Simulation summary

Zr3NO in R-3, (0001) surface, film thickness 5.2 Å
functional: PBEsol
surface formation energy: 1.7 J/m^2

Ca2CuFeO3Se in P4/nmm, (100) surface, 7.6 Å film
functional: r²SCAN
surface formation energy: 0.8 J/m^2

NiYb in Pnma, (010) surface, film thickness 9.7 Å
functional: HSE06
remark: doubtful: it includes the strain energy of another functional's geometry
surface formation energy: 1.0 J/m^2

SrRhGe3 in I4mm, (100) surface, film thickness 4.4 Å
functional: LDA
remark: doubtful: it includes the strain energy of another functional's geometry
surface formation energy: 1.1 J/m^2

KRh2P2 in I4/mmm, (100) surface, 5.8 Å film
functional: r²SCAN
surface formation energy: 1.1 J/m^2

Li6S2Se in I4/mmm, (101) surface, 11.9 Å film
functional: r²SCAN
remark: doubtful: it includes the strain energy of another functional's geometry
surface formation energy: 0.5 J/m^2

VSnO2 in R-3m, (11-20) surface, film thickness 6.1 Å
functional: r²SCAN
remark: doubtful
surface formation energy: 0.8 J/m^2

Sc2SiSe in Cmcm, (110) surface, 7.6 Å film
functional: LDA
remark: doubtful: it includes the strain energy of another functional's geometry
surface formation energy: 1.7 J/m^2

Pb2CdSnTe4 in R3m, (11-20) surface, 6.7 Å film
functional: PBEsol
surface formation energy: 0.4 J/m^2

scheelite-type BaMoO4, (001) surface, film thickness 9.5 Å
functional: r²SCAN
surface formation energy: 0.4 J/m^2

RuCo2Ni3Al6 in P2/m, (100) surface, film thickness 18.1 Å
functional: HSE06
remark: doubtful: it includes the strain energy of another functional's geometry
surface formation energy: 2.0 J/m^2

Cu2Sb-type MnAlGe in P4/nmm, (100) surface, film thickness 5.8 Å
functional: PET-OMat-S (machine-learned potential)
surface formation energy: 1.3 J/m^2